Computed values

At the HSE06 on r²SCAN+rVV10 geometries level, Hf0.5Zr0.5O2 in the monoclinic P21/c phase (ε_xx = ε_yy = -3% referred to the polar phase's (011) plane, this phase's own lowest-energy orientation, one SQS realization, Hf16Zr16O64) (remark: not checked against measurements) shows a calculated E_g of 5.63 eV.

At the r²SCAN+rVV10 with HSE06 band edges level, the H_i defect in tetragonal ordered Ga0.5Al0.5Sb in P-4m2 (ordered phase of the alloy) (remark: a lower state may be missing) shows a ZPL energy for hole capture by the 0 charge state of 0.86 eV, a relaxation energy for hole capture in charge state 0 of 0.28 eV, an average phonon energy for hole capture in charge state 0 of 150 meV, a classical nonradiative hole-trapping barrier (defect charge 0 before capture) of 0.31 eV and a PL FWHM (300 K, hole capture, initial charge 0) of 0.48 eV.

At the DFT (r2SCAN) level, Cu on Ga's site at the P core of the 30° Shockley partial in GaP in F-43m (Burgers vector 1/6⟨112⟩, line along ⟨110⟩, glide plane (111), core structure: glide set, with its core atoms paired along the line, one defect per 15.4 Å of line) (remark: not checked against measurements; includes the potential of a charged line, which depends on the cell) shows a core-site defect level (-1/-2) above bulk E_v of 0.81 eV.

According to RPBE//r²SCAN+rVV10, the reaction Zr(OH)2* + F* + H2O(g) → Zr(OH)3* + HF(g) at a top Zr atom (originally bonded to 6 F; already out on the surface, 6.4 Å from its lattice site) on fluorinated m-ZrO2(-111) with 18.0 F/nm² (rebuilt surface structure, A_cell = 1.33 nm²) (remark: not checked against measurements; a state may be metastable; includes a rearrangement of the surface; the surface has many rebuilt forms, and lower ones may exist; the surface is metastable, as it has a lower form) has a ligand uptake energy (negative = exothermic) of 0.52 eV.

At the r²SCAN+rVV10 level, a single platinum adatom at a close-packed step of Au(100) (remark: this method missed its lab check on metal adatoms; the adatom is metastable, as it's lower once it enters or rearranges the surface) shows a step-foot adsorption energy, E_ads = E(slab+atom) − E(slab) − E(atom) of -5.087 eV.

According to RPBE//rev-vdW-DF2, the reaction Rh(Me-amd)(CO)2* → Rh(CO)2* + Me-amd* on Rh(111) precovered with 10.2 H per nm² (1.57 nm² cell, Me-amd: N,N'-dimethylacetamidinate) (remark: the barrier may be far too high, as the path may not begin at the reactant's lowest pose; DFT didn't follow the whole path) has an energy of the activated complex relative to the reactant in the gas phase of -0.11 eV and a transition-state destabilisation relative to the clean surface, both energies referenced to the gas (positive = less stable) of 0.48 eV.

According to HISS, As on Si's site next to interstitial H in 4H-SiC in P63mc (on the quasi-cubic site of Si, net spin 0 μB at charge +2 and 1 μB at charge +1, in a metastable form at charge +2) (remark: one charge is never the lowest (negative U); the pair isn't bound at some charges; one vibration describes it poorly; such values missed their lab check) has a dimensionless Huang–Rhys coupling constant S for the defect relaxing in charge state +2 from its charge +1 geometry of 11, an effective phonon energy at charge +2, +2/+1 configuration coordinate of 150 meV, an effective phonon energy at charge +1, +2/+1 configuration coordinate of 146 meV and a PL FWHM (0 K, hole capture, initial charge +1) of 0.36 eV.

At the HSE06 on r²SCAN geometries level, an O atom (bonded to 4 Ga; to 3 Ga without the defect; 2.78 Å from the defect) at an O vacancy (charge +2; the missing O was bonded to 3 Ga; nearest metals Ga at 1.9 Å, Ga at 2.2 Å, Ga at 2.9 Å, Ga at 3.0 Å and Ga at 3.2 Å) in a-Ga2O3 (remark: such values missed their lab check; a learned potential made the glass; includes a lasting rearrangement of the glass) shows an electric quadrupole coupling constant C_Q of the O-17 nucleus of 3.81 MHz.

At the PBEsol on HSE06 geometries level, the Y_Hf–S_O pair in monoclinic HfO2 in P2_1/c (charge 0, spin 1/2, on the O site with 3 Hf at a mean 2.08 Å, about C1 symmetry, nucleus: Y with 6 O at 2.16 to 2.32 Å and 1 S at 2.90 Å, part of the defect, 2.9 Å from the atom with the most spin) (remark: this charge is never the stable one; the isotropic part lacks core polarization) shows a ⁸⁹Y isotropic hyperfine coupling constant of -3.79 MHz and an Y-89 axial HFCC b (A∥ = a_iso + 2b) of -1.57 MHz.

At the r²SCAN on HSE06 geometries level, interstitial N next to interstitial N in wurtzite AlN in P63mc (charge +1, spin 1/2, about C1 symmetry, nucleus: N with 2 N at 1.34 to 1.40 Å and 2 Al at 1.81 to 2.28 Å, part of the defect and with the most spin) (remark: in a test radical the isotropic part was over 25% off the all-electron value) shows an isotropic ¹⁴N hfcc of 29.5 MHz and a dipolar hyperfine coupling T of ¹⁴N (A∥ = A_iso + 2T) of 25.9 MHz.

According to HISS, Al on Si's site with added H near the interface of nitrided SiO2 on the polar faces of 4H-SiC (5.8 Å deep on the 4H-SiC side of interface 1, nitrided SiO2/Si-face 4H-SiC(0001)) (remark: one site in one model; one charge is only metastable; the same calculation in HSE06 missed its lab check) has a (0/-1) charge transition level above the VBM of 4H-SiC of 3.99 eV.

At the r²SCAN+rVV10 level, the reaction CH3* + H* → CH4(g) (recombinative desorption) at two bonded surface atoms (In-CH3 and As-H) on otherwise unpassivated GaAs(110) surface (cell cross-section 1.35 nm² parallel to the surface) (remark: this method missed its lab check on barriers; a higher saddle may lie on the way) shows a reaction barrier of 1.57 eV and a ΔE‡_rev (adsorbed products) of 2.17 eV.

At the binary-encounter-Bethe (BEB) theory on G0W0 levels//ωB97X-D3(BJ) level, gaseous MoO2(NEt2) (name: (diethylamido)dioxomolybdenum) (remark: not checked against measurements) shows a Maxwellian-averaged ionization rate coefficient at an electron temperature of 2 eV of 4.8e-16 m³/s, a Maxwellian-averaged ionization rate coefficient at an electron temperature of 3 eV of 3.9e-15 m³/s, a Maxwellian-averaged ionization rate coefficient at an electron temperature of 5 eV of 2.6e-14 m³/s and a Maxwellian-averaged ionization rate coefficient at an electron temperature of 10 eV of 1.4e-13 m³/s.

At the r²SCAN with half a core hole level, an O atom (neighbours Ga at 2.00 Å (which has 5 O), In at 2.06 Å (6 O), In at 2.11 Å (6 O), In at 2.20 Å (6 O)) in amorphous indium gallium zinc oxide with an atomic ratio of In:Ga:Zn = 3:2:1 (quenched, defect-free, sample ID 2, 1 eV broadening applied, energy calibrant: measured ZnO peak) (remark: such values missed their lab check; a learned potential made the glass) shows an E_onset (O K-edge, σ = 0.25 Mb) of 532.16 eV, an absorption-weighted mean photon energy ⟨E⟩ at the O K edge from 528 to 548 eV of 538.93 eV, a X-ray absorption peak energy E_p (O K edge, 1st of 2 peaks) of 533.6 eV and an O K-edge NEXAFS peak energy (2nd peak out of 2) of 538.9 eV.

At the r²SCAN+rVV10 level, a surface Al atom (bonded to 3 O, and to C of the adsorbate; 0.1 Å below the adsorbate-free surface's top heavy atom) beside reacted InMe3 (split into C2H6In (on O) and CH3 (on Al)) on pristine surface of amorphous Al2O3 (surface coverage 0.90 nm⁻²) (remark: one small patch, and a learned potential made the glass; other products may be lower) shows an Al-O bond length (min) of 1.76 angstrom, a maximum Al–O bond length of 1.83 angstrom and an Al–C bond length to the adsorbate of 1.97 angstrom.

According to LAK with a full core hole on r²SCAN geometries, an O atom (neighbours In at 2.08 Å (which has 5 O), Zn at 2.11 Å (4 O), In at 2.20 Å (5 O), In at 2.36 Å (6 O); 2.85 Å from the defect) at an O vacancy (charge 0; the missing O was bonded to 2 In and 1 Zn; nearest metals Zn at 1.7 Å, In at 2.1 Å, In at 2.5 Å, Zn at 2.7 Å and In at 3.0 Å) in amorphous InZnO_x (In/Zn = 5/1) (remark: such values missed their lab check; a learned potential made the glass; it may ionize in a larger cell) has a shift in the O K-edge absorption threshold with respect to the same atom without the defect of -0.31 eV and a shift of the intensity-weighted mean energy of the O K-edge absorption vs. the same atom with the defect absent of -0.06 eV.